Computed values

When Ga on Ru's site at the coherent twin boundary on (10-11) in Ru (P63/mmc) is calculated with RPBE on r2SCAN geometries (remark: not checked against measurements), the ΔE_seg (smaller-volume site in the fault plane, negative = segregation favored) is -0.433 eV.
When Ge on C's site at the quadruple Shockley stacking fault (4,4) on (0001) in SiC (P63mc) (4H polytype, Zhdanov numbers counted towards the Si face, charge 0) is calculated with r2SCAN (VASP) (remark: not checked against measurements), the segregation energy at the site closest to the fault plane (relative to the bulk cubic site, negative if bound) is 0.001 eV.
We ran DFT-r2SCAN on Ag on Mo's site at the coherent twin boundary on (112) in Mo (Im-3m) (remark: not checked against measurements) and found that its segregation energy at the site closest to the fault plane (negative = bound) is -0.316 eV and its segregation energy at the lowest-energy site near the fault (negative = bound) is -0.410 eV.
When Ge on As's site at the intrinsic stacking fault on (111) in InAs (F-43m) (charge -1) is calculated with r2SCAN (VASP) (remark: not checked against measurements; uncertain by about 0.005 eV from the potential step across the fault), the dopant segregation energy at the site closest to the fault plane, taken from the side of the polar fault with the lower dopant energy, negative values meaning segregation is favored is 0.031 eV and the dopant segregation energy at the most favorable site near the fault, taken from the side of the polar fault with the lower dopant energy, negative values meaning segregation is favored is 0.009 eV.